Calculated properties

compound  space group  system  method  result
NiTiTeO6  P312, No. 149  temperature: 300  r2SCAN+U  four-phonon scattering fraction for heat-carrying modes at 300 K from the Boltzmann transport equation with r2SCAN+U 5.6 %; Λ50 (r2SCAN+U phonon BTE, 300 K) 34.7 nm
In3PTe3  Pmn21, No. 31  -  r2SCAN+rVV10  D_calc 5.51 g/cm3; decomposition energy ΔEd (compound minus competing phases) 16 meV per atom; cohesive energy 3.10 eV/atom
Ag3TaTe2Se2  Cmm2, No. 35  -  r2SCAN+rVV10  net spin moment 0.00 Bohr magnetons per atom
RhAs2  P21/c  temperature: 300  HSE06  largest principal value of the lattice thermal conductivity tensor at 300 K (HSE06, phonon BTE) 35.96 W m⁻¹ K⁻¹; directionally averaged lattice thermal conductivity κL of the isotopically pure crystal at 300 K from the HSE06 phonon BTE 33.42 W m⁻¹ K⁻¹; 4ph share of the total scattering rate of heat-carrying phonons at 300 K (HSE06 phonon BTE) 3.8 %; phonon mean free path at which the normalized cumulative κL reaches 0.5 (BTE with HSE06, T = 300 K) 103.6 nm; lattice contribution to the a-axis thermal conductivity at 300 K (HSE06 + BTE) 31.98 W m⁻¹ K⁻¹; lattice contribution to the thermal conductivity along b at 300 K (Boltzmann transport, HSE06 hybrid functional) 35.96 W m⁻¹ K⁻¹
Ca5Al2  Ibam, No. 72  -  r2SCAN  heat of formation -0.17 eV/atom
NaAg3Al2  P6/mmm  -  r2SCAN  D_calc 5.69 g/cm3; decomposition energy ΔEd (compound minus competing phases) 9 meV per atom; cohesive energy 2.89 eV/atom; DOS(EF) 0.28 per eV per atom
SrBi2O6  P-31m, No. 162  -  G₀W₀@r2SCAN (with r2SCAN's spin-orbit coupling added)  calculated minimum direct gap minus fundamental gap from G0W0 with spin-orbit coupling 0.21 eV
ScCuSi  Pnma, No. 62  spin-orbit: if heavy  r2SCAN with the coupling to phonons  γ (r2SCAN, with SOC correction if any) 2.55 mJ/(mol K²)